Compound & Symmetry & System & Method & Remark & Result \\
\hline
bare Cu2O(111) & - & reaction WF6 → WF5* + F* (dissociative adsorption), 1.24 nm² cell & HSE06-D3(BJ)//r2SCAN+rVV10 & other bonds change too & calculated thin-slab band gap including surface states at the transition state 1.50 eV; calculated thin-slab band gap including surface states with the products adsorbed 1.17 eV \\
oxidation of the Si-Si bond of SiH(OH)$_{2}$-SiH$_{3}$ (Si cluster model) by H$_{2}$O$_{2}$(aq) with F⁻(aq) & - & multi-step oxidation pathway, 3 extra explicit waters, 1 mol L⁻¹ pre-associated etchant & LC-ωPBE-D3(BJ)/SMD//B3LYP-D4 & this method missed its lab check; the change with temperature is unreliable & log10 of the per-bond transition state theory rate in s⁻¹ at 80 °C with 1 M preformed etchant complex -0.8 \\
aqueous cleavage of the Si-C bond of Si(OH)2-CH2 in the ring Si(OH)2CH2(SiH2CH2) (a cluster model of SiC or SiCO) by water & - & 3 additional explicit water molecules, pure water, associative pathway, not the lowest one found & r2SCAN-D4/SMD//B3LYP-D4 & this method missed its lab check & overall free-energy barrier ΔG‡ (25 °C, largest climb from the reactants or any earlier minimum) 114.7 kJ/mol \\
ZrSiO4 & I41/amd & vacancy of Zr, net spin 1 μB at charge +1 and 0 μB at charge 0 & HISS & such values missed their lab check & E(q = +1, R$_{eq}$ of q = 0) − E(q = +1, R$_{eq}$ of q = +1) 1.63 eV; Huang–Rhys factor on the q = +1 potential energy surface, starting from the q = 0 structure 32; effective vibrational energy ħΩ of the charge +1 state along the +1/0 configuration coordinate 45 meV; E(q = 0, R$_{eq}$ of q = +1) − E(q = 0, R$_{eq}$ of q = 0) 1.68 eV; Huang–Rhys factor on the q = 0 potential energy surface, starting from the q = +1 structure 29; effective vibrational energy ħΩ of the charge 0 state along the +1/0 configuration coordinate 54 meV \\
the reaction AlCpI* → AlI* + (Cp)* on Al/Cu-terminated η2-CuAl(001) (axes b < c < a) & - & - & harmonic transition-state theory on rev-vdW-DF2 & this method missed its lab check on barriers; the saddle has no imaginary mode on a rigid slab & log₁₀(k_−1/s⁻¹), reverse step, per site with θ = 1 for each reacting adsorbate, T = 300 °C 6.8 \\
Pt(111)/m-HfO$_{2}$(010)/Pt(111) MIM stack & - & C on O's site (1.3 Å outside the electrode's outer plane; nearest its centre are C at 0.0 Å, Pt at 2.0 Å and Pt at 2.0 Å) in a stack & PBEsol on r2SCAN geometries & atoms' shifts narrowly missed their lab check; one small model of the interface; atoms move off their sites & defect-induced Pt 4f BE shift in the initial-state approximation (one atom, 3.7 Å from the defect center) -0.01 eV; defect-induced O 1s BE shift in the initial-state approximation (one atom, 3.7 Å from the defect center) 0.30 eV; defect-induced O 1s BE shift in the initial-state approximation (one atom, 3.8 Å from the defect center) 0.03 eV; defect-induced Pt 4f BE shift in the initial-state approximation (one atom, 3.9 Å from the defect center) -0.07 eV \\
α-cristobalite SiO2(101) with 4.9 single silanols per nm² & - & reaction O-SiH2(NHtBu)* + MeOH → O-SiH2(OMe)* + tBuNH2 (co-reactant's ligand exchange; following O-H* + SiH2(NHtBu)2 → O-SiH2(NHtBu)* + tBuNH2; the grafted Si is bonded to one O of the surface), 1.63 nm² cell & HSE06-D3(BJ)//r2SCAN+rVV10 with a ωB97M-V cluster correction & r2SCAN+rVV10 missed its lab check on barriers; a higher saddle may lie on the way; the saddle covers only part of the step & activation energy from the adsorbed state 0.71 eV; transition-state energy relative to the separated reactants -0.11 eV; overall barrier for reaction and desorption, taken as the largest uphill energy difference from any earlier to any later state 0.71 eV \\
indium gallium zinc oxide & P2/m, no. 10 & substitutional Hf on the In site next to interstitial O (Hf$_{\mathrm{In}}$–O$_{\mathrm{i}}$), cation-ordered structure, In site coordinated by 6 O, average distance 2.19 Å, total magnetic moment 1 μB for q = +2 and 0 μB for q = +1 & hybrid DFT (HSE06) & such values missed their lab check & effective vibrational energy ħΩ of the charge +2 state along the +2/+1 configuration coordinate 27 meV; E(q = +1, R$_{eq}$ of q = +2) − E(q = +1, R$_{eq}$ of q = +1) 1.52 eV; Huang–Rhys factor on the q = +1 potential energy surface, starting from the q = +2 structure 44; effective vibrational energy ħΩ of the charge +1 state along the +2/+1 configuration coordinate 31 meV; luminescence band width at 0 K for capture of an electron by the defect with charge +2 0.55 eV \\